Computed values

crystal, space group, functional, remark, energy of mixing from InAlPAs and InAlPSb in the Pmm2 structure [meV/atom]
In3Al3P3SbAs2, Pm, LDA, doubtful: it includes the strain energy of another functional's geometry, 6.083